Calculated properties

CaPbS<sub>2</sub> (space group No. 166) / PBEsol / electron band mass: 0.26 m_e
Mg2CdZnO4 (space group R-3m) / PBE / electron band mass: 0.26 m_e
Bi<sub>2</sub>GeTe<sub>4</sub> (space group No. 160) / LDA (remark: doubtful) / electron band mass: 0.12 m_e
sulvanite-type copper tantalum sulfide / PBEsol / electron band mass: 1.23 m_e
GeNNaO (space group No. 29) / PBE / electron band mass: 0.34 m_e
scandium orthoaluminate (ScAlO<sub>3</sub>) (space group No. 148) / LDA / electron band mass: 2.49 m_e
double perovskite Ba<sub>2</sub>LiO<sub>6</sub>Re / PBEsol / electron band mass: 0.95 m_e
Cl<sub>6</sub>KRbSr<sub>2</sub> (space group No. 65) / PBE / electron band mass: 0.45 m_e
Al<sub>6</sub>GaIn<sub>4</sub>N<sub>12</sub>Y (space group No. 1) / PBEsol / electron band mass: 0.20 m_e
Mg2SnZrO6 (space group I4/m) / PBE / electron band mass: 0.32 m_e
CaCdSe<sub>8</sub>Y<sub>4</sub> (space group No. 216) / r²SCAN+rVV10 / electron band mass: 0.31 m_e
ScInO3 (space group R3c) / r2SCAN / electron band mass: 0.40 m_e
P-aurous bromide, isolated sheet, layer count 3 / PBE+D3(BJ) / electron band mass: 0.65 m_e
Sn2BiNbO6 (space group R3) / rev-vdW-DF2 / electron band mass: 1.21 m_e
MnS2 (space group P-1), sheet, 2 layers / r²SCAN+D3(BJ) (remark: doubtful) / electron band mass: 5.20 m_e
ordered MoS<sub>1.5</sub>Se<sub>0.5</sub> (space group No. 11) / GLLB-SC (remark: doubtful) / electron band mass: 0.63 m_e